DFT results

According to HSE06 on r2SCAN geometries, interstitial K at the 90° Shockley partial in Si (space group Fd-3m) (Burgers vector 1/6⟨112⟩, line along ⟨110⟩, glide plane (111), core structure: glide set, with the double-period reconstruction, one defect per 15.4 Å of line) (remark: the same calculation in r2SCAN missed its lab check) has a dislocation binding energy for a Fermi level 0.09 eV above the valence band maximum, positive if attractive of 2.78 eV and a dislocation binding energy for a Fermi level 0.97 eV above the valence band maximum, positive if attractive of 2.59 eV.